crystal & case & functional & remark & soft-mode frequency (E ∥ a) [cm-1] & soft-mode wavenumber along b [cm-1] & soft-mode frequency ω$_s$ in the c direction [cm-1] & relative weight of the soft mode in the phonon part of the permittivity (E ∥ a) & soft-mode fraction of the ionic dielectric tensor component ε$_{ion}$,bb & relative contribution of the soft mode to the lattice dielectric constant along c \\
\hline
rutile TiO2 with 2 Al for Ti and 1 O vacancy in 16 formula units & one quasi-random cell, stress-free, space group Cm, the ideal rutile cell's axes a ≤ b & DFT-PBEsol & the same calculation in r2SCAN+rVV10 missed its lab check; the cell is polar, so this may be a frozen ferroelectric's response; undoped rutile TiO2 comes out much too soft & 63 & 63 & 63 & 0.48 & 0.48 & 0.10 \\
perovskite-phase SrTiO$_3$ with La occupying 1 of the Sr sites and Al occupying 1 of the Ti sites in 4 formula units & lowest arrangement found, (111) film clamped to the lattice of SrRuO3, space group P1, pseudocubic axes a ≤ b ≤ c & DFT (LDA) & the same calculation in r2SCAN+rVV10 missed its lab check; functionals disagree on how polar it is; for one orientation of the dopants; the cell is polar, so this may be a frozen ferroelectric's response; r2SCAN+rVV10 missed a lab check of how strain shifts anatase's soft mode; omits the quantum motion that keeps real SrTiO3 non-polar & 92 & 93 & 160 & 0.21 & 0.70 & 0.24 \\
(Ta, N) co-doped rutile TiO$_2$ with 1 Ta replacing Ti and 1 N replacing O in 16 formula units & energetically most favorable arrangement found, stress-free monoclinic cell (Cm), referred to ideal rutile axes with a ≤ b & DFT (LDA) & the same calculation in r2SCAN+rVV10 missed its lab check; functionals disagree on how polar it is; the cell is polar, so this may be a frozen ferroelectric's response; undoped rutile TiO2 comes out much too soft & 57 & 57 & 74 & 0.28 & 0.28 & 0.41 \\
(110)-oriented rock-salt MgO/BeO superlattice & 5 and 1 cation planes in turn, stress-free, space group Pm, pseudocubic axes a ≤ b & r2SCAN+rVV10 & this method missed its lab check & 393 & 393 & 376 & 0.15 & 0.15 & 0.46 \\
perovskite-phase SrTiO$_3$ with C occupying 1 of the Ti sites in 4 formula units & stress-free, space group P1, pseudocubic axes a ≤ b ≤ c & DFT-PBEsol & the same calculation in r2SCAN+rVV10 missed its lab check; the cell is polar, so this may be a frozen ferroelectric's response; omits the quantum motion that keeps real SrTiO3 non-polar & 146 & 70 & 58 & 0.11 & 0.31 & 0.35 \\
(Al, F) co-doped rutile TiO$_2$ with 1 Al replacing Ti and 1 F replacing O in 8 formula units & pseudomorphic (110) film on MoO$_2$, lowest-energy arrangement identified, space group P1, parent rutile axes, a ≤ b & DFT-PBEsol & the same calculation in r2SCAN+rVV10 missed its lab check; the cell is polar, so this may be a frozen ferroelectric's response; r2SCAN+rVV10 missed a lab check of how strain shifts anatase's soft mode; undoped rutile TiO2 comes out much too soft & 175 & 104 & 133 & 0.18 & 0.22 & 0.42 \\
oxygen-deficient Al-doped rutile TiO$_2$ (2 Ti-site Al and 1 O vacancy in 16 f.u.) & epitaxial (101) film at 50% of the coherent strain on MoO$_2$, lowest in energy of the configurations tested, P1, referred to ideal rutile axes & DFT-PBEsol & the same calculation in r2SCAN+rVV10 missed its lab check; the rutile cell can't hold a distortion that may lower it; for one orientation of the dopants; the cell is polar, so this may be a frozen ferroelectric's response; r2SCAN+rVV10 missed a lab check of how strain shifts anatase's soft mode; undoped rutile TiO2 comes out much too soft & 75 & 75 & 75 & 0.27 & 0.42 & 0.40 \\
(Al, F) co-doped rutile TiO$_2$ with 1 Al replacing Ti and 1 F replacing O in 8 formula units & pseudomorphic (110) film on SnO$_2$, lowest-energy arrangement identified, space group P1, parent rutile axes, a ≤ b & r2SCAN+rVV10 & this method missed its lab check; the cell is polar, so this may be a frozen ferroelectric's response; r2SCAN+rVV10 missed a lab check of how strain shifts anatase's soft mode; undoped rutile TiO2 comes out much too soft & 72 & 72 & 229 & 0.28 & 0.25 & 0.13 \\
rutile TiO2 with 1 Hf for Ti in 8 formula units & (101) film clamped to the lattice of RuO2, space group P-1, the ideal rutile cell's axes & DFT (LDA) & the same calculation in r2SCAN+rVV10 missed its lab check; for one orientation of the dopants; r2SCAN+rVV10 missed a lab check of how strain shifts anatase's soft mode; undoped rutile TiO2 comes out much too soft & 38 & 38 & 38 & 0.63 & 0.53 & 0.26 \\
perovskite CaTiO3 & (001) film at -3% biaxial strain, space group Pm, pseudocubic axes a ≤ b & r2SCAN+rVV10 & this method missed its lab check; the cell is polar, so this may be a frozen ferroelectric's response; r2SCAN+rVV10 missed a lab check of how strain shifts anatase's soft mode & 153 & 159 & 132 & 0.10 & 0.17 & 0.27 \\
perovskite-phase SrTiO$_3$ with Zr occupying 1 of the Ti sites in 4 formula units & (001)-oriented film under 0% biaxial strain, space group P1, pseudocubic setting with a ≤ b & DFT (LDA) & the same calculation in r2SCAN+rVV10 missed its lab check; for one orientation of the dopants; the cell is polar, so this may be a frozen ferroelectric's response; its symmetry isn't settled; r2SCAN+rVV10 missed a lab check of how strain shifts anatase's soft mode; omits the quantum motion that keeps real SrTiO3 non-polar & 92 & 25 & 56 & 0.12 & 0.18 & 0.11 \\
perovskite-phase BaZrO$_3$ with Ca occupying 6 of the Ba sites in 8 formula units & single SQS, zero stress, space group P42mc, pseudocubic axes a ≤ b ≤ c & r2SCAN+rVV10 & this method missed its lab check; the perovskite cell's tilts and polarity may come from its cation order; the cell is polar, so this may be a frozen ferroelectric's response & 126 & 59 & 59 & 0.14 & 0.32 & 0.32 \\